Calculated properties

Compound & Case & Method & Remark & 0/-1 CTL with respect to the VBM of Si [eV] & -1/-2 CTL with respect to the VBM of Si [eV] \\
\hline
Ge on Si's site near the interface of HfO2/SiO2 on Si(001) & 1.2 Å into the amorphous SiO2 from interface 2, the first interface of SiO2 with HfO2, at a site bonded to 4 O & TASK & one site in one model; one charge is only metastable; includes a wider rearrangement of the stack; the same calculation in HSE06 missed its lab check & 1.14 & -0.15 \\